Calculated properties

r²SCAN gives Sc4MgNi5 (No. 123) a mean Bader charge (Sc) of 1.48 e, a mean Bader charge (Mg) of 1.55 e and a mean Bader charge (Ni) of -1.49 e.
r²SCAN+rVV10 gives C13H9ClN4OS (P-1) a mean Bader charge (C) of 0.33 e, a mean Bader charge (H) of 0.10 e, a mean Bader charge (O) of -1.13 e, a mean Bader charge (N) of -1.02 e, a mean Bader charge (S) of 0.30 e and a mean Bader charge (Cl) of -0.25 e.
r²SCAN predicts that HfNb4Sb4 (I4/m) has a mean Bader charge (Hf) of 1.02 e, a mean Bader charge (Nb) of 0.59 e and a mean Bader charge (Sb) of -0.85 e.
r²SCAN+rVV10 predicts that Tl2HgI2Br2 (No. 40) has a mean Bader charge (Tl) of 0.66 e, a mean Bader charge (Hg) of 0.54 e, a mean Bader charge (I) of -0.37 e and a mean Bader charge (Br) of -0.56 e.
r²SCAN predicts that CaSc4Al5 (No. 123) has a mean Bader charge (Ca) of 1.22 e, a mean Bader charge (Sc) of 1.29 e and a mean Bader charge (Al) of -1.28 e.
r²SCAN+U predicts that Mg2FeAsO6 (No. 146) has a mean Bader charge (Mg) of 1.76 e, a mean Bader charge (Fe) of 1.93 e, a mean Bader charge (As) of 2.85 e and a mean Bader charge (O) of -1.38 e.
r²SCAN gives La3Pd4Pt2Si6 (No. 99) a mean Bader charge (La) of 1.61 e, a mean Bader charge (Pd) of -0.88 e, a mean Bader charge (Pt) of -1.89 e and a mean Bader charge (Si) of 0.41 e.
r²SCAN+rVV10 gives Ca2ZnBiSb (No. 59) a mean Bader charge (Ca) of 1.41 e, a mean Bader charge (Zn) of 0.01 e, a mean Bader charge (Bi) of -1.22 e and a mean Bader charge (Sb) of -1.62 e.